Mn8AlSi15O40 in P1 by r²SCAN+U => shear modulus μ 76 GPa, Young's modulus E 191 GPa
Sn6SiO8 in P63mc by HSE06 => calculated VBM–CBM gap 2.54 eV
Ni2InPb2Bi4 in Pmn21, (011) surface, no spin by r²SCAN => surface energy per unit area 0.20 J/m2
GdAg8In7Te12Se4 in P1 by r²SCAN+rVV10 (remark: the magnetic order is undecided) => largest atomic magnetic moment 7.01 Bohr magnetons, saturation magnetization 0.08 T, ferromagnetic stabilization energy relative to the lowest competing magnetic order -1 meV per magnetic atom